{"formula": "fluorine-doped silicate glass (SiOF) with 7 at% F (Si36F8O68 supercell)", "case": "one Kr atom, bottleneck of one cell, d(center–nearest atom) = 2.34 Å in the unperturbed host, guest–host d_min = 2.87 Å for Kr···F", "xc": "transition-state theory on r2SCAN+rVV10", "remark": "not checked against measurements; the glass is a bond-switching model; uncertain by an order of magnitude or more; a real film may be far more permeable", "log10 of the permeability in mol/(m s Pa) (that cell's, dilute gas, 200 °C)": -19.4, "log10 of the permeability in mol/(m s Pa) (that cell's, dilute gas, 400 °C)": -17.7, "log10 of the permeability in mol/(m s Pa) (that cell's, dilute gas, 900 °C)": -16.0}
{"formula": "gaseous RuI3", "xc": "PBE0-D3(BJ)", "shortest Ru-I distance (centre to ligand) [Å]": 2.487, "longest Ru-I distance (centre to ligand) [Å]": 2.523, "intrinsic atomic orbital charge on the central Ru [e]": 0.58, "Bader charge on the central Ru [e]": 0.64}
{"formula": "clean (110) surface of tungsten", "case": "reaction [C4H10O3P]H* + HfCp(NMe2)3 → [C4H10O3P]Hf(C5H5)(NMe2)2* + HNMe2 (HfCp(NMe2)3 = (cyclopentadienyl)tris(dimethylamido)hafnium) at a full inhibitor layer of butylphosphonic acid (bound by BuPO3H2 → PC4H10O3* + ½ H2; 5.4 per nm²), slab cell with a surface area of 1.48 nm²", "xc": "optB88-vdW//r2SCAN+rVV10", "remark": "not checked against measurements; from a constrained structure, not a true saddle", "transition-state energy (relative to the separated reactants) [eV]": 5.45, "activation barrier (from the adsorbed state) [eV]": 6.36}
{"formula": "Co–Zn pair (neutral atoms, isolated)", "case": "lowest-lying state found, classical elastic scattering, repulsive part of the interaction, vs. relative kinetic energy", "xc": "scalar-relativistic CCSD(T)", "remark": "not checked against measurements; less sure, as one determinant describes the pair poorly", "momentum-transfer cross section (at 100 eV) [Å²]": 3.48, "momentum-transfer cross section (at 300 eV) [Å²]": 2.15}